{"formula": "outward Cl diffusion at the Si-terminated (112) surface of tetragonal MoSi2", "case": "1.2 Cl atoms/nm², from its most stable site up to 2.15 Å deep to that on the surface", "xc": "RPBE on rescaled rev-vdW-DF2 geometries", "remark": "not checked against measurements; a host atom moved far off its site; metastable, as a structure with a displaced host atom lies over 1 eV lower; a lower route may have been missed; the saddle leads to a state with a displaced host atom; not the effective barrier, as the route passes a lower minimum that would trap the atom", "energy of the saddle point relative to the starting site (without zero-point energy) [eV]": 0.09}
{"formula": "inward F diffusion at the ε-TaN(10-11) surface with N termination", "case": "the most weakly bound atom of an adsorbed layer of 4.8 F atoms/nm² (4 per cell), with the others left on the surface, from its most stable site up to 2.15 Å deep to that 2.15 to 4.3 Å deep", "xc": "RPBE on rescaled rev-vdW-DF2 geometries", "remark": "not checked against measurements; metastable, as a structure with a displaced host atom lies lower; the saddle leads to a state with a displaced host atom; not the effective barrier, as the route passes a lower minimum that would trap the atom", "energy of the saddle point relative to the starting site (without zero-point energy) [eV]": 0.41}
{"formula": "sulfur ingress at the (111) face of iridium", "case": "1.7 S atoms/nm², from its most stable site up to 2.15 Å deep to that 2.15 to 4.3 Å deep", "xc": "BEEF-vdW on rescaled rev-vdW-DF2 geometries", "remark": "not checked against measurements; metastable, as a structure with a displaced host atom lies lower; the saddle leads to a state with a displaced host atom; not the effective barrier, as the route passes a lower minimum that would trap the atom", "energy of the saddle point relative to the starting site (without zero-point energy) [eV]": 2.37}
{"formula": "O out-diffusion at the Ru(10-10) surface", "case": "the most weakly bound atom of an adsorbed layer of 10.1 O atoms/nm² (7 per cell), with the others left on the surface, from its most stable site 2.15 to 4.3 Å deep to that up to 2.15 Å deep", "xc": "r2SCAN+rVV10 on rescaled rev-vdW-DF2 geometries", "remark": "not checked against measurements; metastable, as a structure with another adatom moved lies lower; the saddle leads to a state with another adatom moved; not the effective barrier, as the route passes a lower minimum that would trap the atom", "energy of the saddle point relative to the starting site (without zero-point energy) [eV]": 1.43}
{"formula": "Cl out-diffusion at Si-terminated NiSi2(111)", "case": "2.0 Cl atoms/nm², from its most stable site up to 2.58 Å deep to that on the surface", "xc": "r2SCAN+rVV10 on rescaled rev-vdW-DF2 geometries", "remark": "not checked against measurements; a host atom moved far off its site; metastable, as a structure with a displaced host atom lies over 1 eV lower; a lower route may have been missed; the saddle leads to a state with a displaced host atom; not the effective barrier, as the route passes a lower minimum that would trap the atom", "energy of the saddle point relative to the starting site (without zero-point energy) [eV]": 0.03}
{"formula": "O diffusion into the Co/Si-terminated CoSi2(110) surface", "case": "the most weakly bound atom of an adsorbed layer of 9.9 O atoms/nm² (8 per cell), with the others left on the surface, from its most stable site on the surface to that up to 2.15 Å deep", "xc": "r2SCAN+rVV10 on rescaled rev-vdW-DF2 geometries", "remark": "not checked against measurements; the saddle leads to a state with a displaced host atom; not the effective barrier, as the route passes a lower minimum that would trap the atom", "energy of the saddle point relative to the starting site (without zero-point energy) [eV]": 2.09}
{"formula": "diffusion of subsurface N toward the Si-terminated C54-TiSi2(111) surface", "case": "axes a < b < c, the most weakly bound atom of an adsorbed layer of 4.4 N atoms/nm² (3 per cell), with the others left on the surface, from its most stable site 2.15 to 4.3 Å deep to that up to 2.15 Å deep", "xc": "r2SCAN+rVV10 on rescaled rev-vdW-DF2 geometries", "remark": "not checked against measurements; the clean surface is partly reconstructed; a lower route may have been missed; not the effective barrier, as the route passes a lower minimum that would trap the atom", "energy of the saddle point relative to the starting site (without zero-point energy) [eV]": 0.71}
{"formula": "Cl out-diffusion at the Cu(111) surface", "case": "2.0 Cl atoms/nm², from its most stable site 2.15 to 4.3 Å deep to that on the surface", "xc": "BEEF-vdW on rescaled rev-vdW-DF2 geometries", "remark": "not checked against measurements; a whole plane shifted sideways, so it may depend on the slab's size; metastable, as a structure with a displaced host atom lies lower; the saddle leads to a state with a displaced host atom; not the effective barrier, as the route passes a lower minimum that would trap the atom", "energy of the saddle point relative to the starting site (without zero-point energy) [eV]": 0.02}
{"formula": "inward diffusion of O at the Ru/Si-terminated CsCl-type RuSi(110) surface", "case": "the most weakly bound atom of an adsorbed layer of 9.6 O atoms/nm² (7 per cell), with the others left on the surface, from its most stable site up to 2.15 Å deep to that 2.15 to 4.3 Å deep", "xc": "rev-vdW-DF2", "remark": "not checked against measurements; the layer reconstructs the surface, and other reconstructions may be lower; a whole plane shifted sideways, so it may depend on the slab's size; metastable, as a structure with another adatom moved lies lower; the saddle leads to a state with another adatom moved; not the effective barrier, as the route passes a lower minimum that would trap the atom", "energy of the saddle point relative to the starting site (without zero-point energy) [eV]": 2.61}
{"formula": "F out-diffusion at the W(110) surface", "case": "the most weakly bound atom of an adsorbed layer of 10.5 F atoms/nm² (6 per cell), with the others left on the surface, from its most stable site 2.15 to 4.3 Å deep to that up to 2.15 Å deep", "xc": "r2SCAN+rVV10 on rescaled rev-vdW-DF2 geometries", "remark": "not checked against measurements; the saddle leads to a state with another adatom moved; not the effective barrier, as the route passes a lower minimum that would trap the atom", "energy of the saddle point relative to the starting site (without zero-point energy) [eV]": 0.81}